First-principles data

- BaSrF4 (P4/mmm): GW (G₀W₀@PBE) computed direct band gap 9.613 eV